compound, functional, VBM of the film relative to the substrate [eV], CBM of the film relative to the substrate [eV]
R-3c GaBO3(10-14) on Pm-3m RbHgF3(100), r2SCAN+rVV10 with HSE06 band edges, -1.69, 2.39